Formula, Symmetry, System, Theory, Remark, Result
Ba2CaPbS4, "P2/m, monoclinic", -, HSE06, -, calculated direct band gap 3.132 eV
BaSrCa2Sb2O, "I4mm, tetragonal", "biaxially strained by -3.6% in the (001) plane, cell otherwise fixed", rSCAN, -, energy difference ΔE with respect to the unstrained lattice 33.01 meV per atom; average in-plane stress (tensile positive) -5.333 GPa
NbMoSi4, C2/m, at 6 GPa, PBEsol, without LO-TO splitting, ω_max(Γ) 412 1/cm
EuMn2As2, "P-3m1, trigonal", -, PBEsol, not the ground state; without LO-TO splitting, ω_max(Γ) 294 1/cm
thortveitite-type YDS, -, "biaxial ε_∥ = +1%, (001) plane", revTPSS, -, calculated E_g 4.93 eV
Sn2Ge7Si3, P3m1, -, r2SCAN, -, min. optical phonon freq. at Γ (imag. as negative) 38.72 1/cm
BeZn3S4, "I-42m, tetragonal", -, PBEsol, -, total (electronic + ionic) dielectric constant 8.7
RbFeSe2, C2/c, +1.6% biaxial strain in the (010) plane, r²SCAN+rVV10, -, calculated E_g 1.14 eV
HfZrPd2Cu2Al2, "P-4m2, tetragonal", -, PET-OMAD-S (machine-learned potential), -, min. optical phonon freq. at Γ (imag. as negative) 22.80 1/cm
CdHg2Zn2Te5, "R3m, rhombohedral", -, PBEsol, -, min. optical phonon freq. at Γ (imag. as negative) 18.40 1/cm
Sb2S, P4/nmm, -, rVV10, -, min. optical phonon freq. at Γ (imag. as negative) -69.80 1/cm
HgZrPd, "P4/nmm, tetragonal", -, PBEsol, -, ΔE_f -0.41 eV atom⁻¹
YTlSnI6, "P312, trigonal", -, LDA, -, cell volume per atom 40.8 Å³ per atom
Cs3RbNa2P2, "P3m1, trigonal", -, SG4, without LO-TO splitting, ω_max(Γ) 180 1/cm
TiPt3In2, "P4/mmm, tetragonal", -, PBEsol, -, min. optical phonon freq. at Γ (imag. as negative) 40.25 1/cm
LuInP2O8, "I-4m2, tetragonal", -, LDA, -, polycrystalline shear wave velocity 3.445 km s⁻¹; θ_D from the mean sound velocity 516.8 K